PET-MAD-S 1.6 (machine-learned potential) run on cubic perovskite CdF3K (remark: without LO-TO splitting) finished: highest optical phonon frequency at Γ = 455 1/cm
RPBE run on Ir2Pb2Tl in P-3m1 finished: Fermi-level density of states = 0.330 states/eV per atom